| Formula | System | Theory | Remark | Result |
|---|---|---|---|---|
| hydroxylated α-Al2O3(0001) termination with 15.3 μ-OH/nm² | surface O atom (bonded to 2 Al, and to Al of the adsorbate; accepting an H bond from O; level with the adsorbate-free surface's top heavy atom) beside the adsorbed product of the step O-AlMe2* + H2O2 → O-AlMe(OMe)* + H2O (earlier: AlMe3 monomer binds at O-H and loses Me as CH4), adsorbate coverage of 0.73 per nm² | r²SCAN on r²SCAN+rVV10 geometries | the product may have lower forms | Bader charge of O (ground state) -1.65 e; Bader charge of O (with the core hole, counting its charge) -0.93 e |
| c-diindium trioxide | pair made of a Mg atom occupying an In lattice site and a Zn atom occupying an In lattice site, 0 charge state, on the indium site with 6 oxygen neighbors between 2.13 and 2.23 Å | r2SCAN meta-GGA | - | Bader charge of O (one atom 1.1 Å from the defect's centre) -1.35 e; Bader charge of O (one atom 2.0 Å from the defect's centre) -0.76 e; Bader charge of O (one atom 2.6 Å from the defect's centre) -1.34 e; Bader charge of In (one atom 2.7 Å from the defect's centre) 1.93 e; Bader charge of O (mean over 2 atoms 2.8 Å from the defect's centre) -1.27 e; Bader charge of O (one atom 3.0 Å from the defect's centre) -1.34 e |